* V4TiGeB2 (I4/mcm): r2SCAN volume 11.9 Å³/atom
* GaYN2 (Fdd2): r2SCAN volume 13.0 Å³/atom
* MgMnPd (P4/mmm): r2SCAN largest atomic moment 3.99 μB, magnetisation 0.00 T, size of the spin polarisation at Fermi level 0.00 %, lead of parallel spins over the best other order -269 meV per magnetic atom
* Li3InP2 (I-42d), (213) surface: r2SCAN surface energy 0.72 J/m2
* GaNiV (F-43m): r2SCAN density 7.10 g/cm³, energy above competing phases 93 meV/atom, cohesive energy 4.31 eV/atom
* Mg6TlNaSe2S6 (Fm-3m): r2SCAN volume 19.3 Å³/atom
* Cu3NaO2 (Ibam): r2SCAN+U bulk modulus 86 GPa
* AlZr4N2 (Cmcm): r2SCAN shear modulus 99 GPa, Young's modulus 249 GPa